{"compound": "melt-quenched amorphous O0.6Al0.4", "system": "vanadium on the aluminum site, averaged over sites", "method": "r²SCAN", "remark": "the same calculation in HSE06 failed its lab check; a learned potential made the glass", "transition level above valence band (+2/+1) [eV]": 0.56, "transition level above valence band (+1/0) [eV]": 1.88, "transition level above valence band (0/-1) [eV]": 3.93}